Calculated properties

| Formula | Symmetry | System | Functional | Remark | Result |
|---|---|---|---|---|---|
| AgPt<sub>2</sub>S<sub>3</sub> | P-3m1, #164 | neutral platinum-on-silver antisite, 36-site supercell | PBEsol | doubtful | net spin moment of the cell 0.400 μB; largest spin moment on one atom 0.091 μB |
| Mg2HfO4 | Fd-3m | N substituting for O, 12.5% N | r2SCAN+SOC | - | net spin moment of the cell 0.999 μB; largest spin moment on one atom 0.556 μB; largest orbital moment on one atom, in size 0.026 μB |
| 2H-SiC | P63mc | W substituting for Si, 1 in 36 | r2SCAN+D3(BJ)-ATM | - | net spin moment of the cell 2 μB; largest spin moment on one atom 0.892 μB |
| NiO | Fm-3m | H substituting for O, 1 in 16 | r2SCAN | not the ground state | net spin moment of the cell 31 μB; largest spin moment on one atom 1.695 μB |